crystal & symmetry & system & theory & remark & result \\
\hline
TaPO & P21/c & - & PBEsol & - & DOS within ~0.4 eV of E$_{F}$ 0.379 states/eV per atom \\
Ni2Cu2N & P4/mmm & +1.6% uniaxial strain along [110], other dimensions held & PBEsol & - & mean nearest-neighbour distance 2.015 Å; min. Ni–1NN distance 1.821 Å; maximum distance from Ni to its first-shell neighbors 2.709 Å \\
CdGeO$_{6}$Zn$_{4}$ & R3 & - & WC & - & calculated VBM–CBM gap 1.98 eV \\
InGa2AlO6 & R3 & - & SevenNet-0 (machine-learned potential) & - & formation energy per atom -2.05 eV/atom \\
Mo$_{3}$N$_{6}$TaW$_{2}$ & P3m1 & - & PBE & - & DOS within ~0.4 eV of E$_{F}$ 0.704 states/eV per atom \\
LiNbSe3 & R-3c & at 2 GPa & PET-MAD-S 1.6 (machine-learned potential) & - & volume per atom 21.9 Å^3/atom \\
O$_{4}$Ta & P4/mcc & - & PBE & doubtful: it includes the strain energy of another functional's geometry & formation energy per atom -1.11 eV/atom \\
Li$_{2}$NbO$_{6}$Ta & R3 & -2.25% uniaxial strain parallel to [0001] & PBEsol & - & volume per atom 10.4 Å^3/atom \\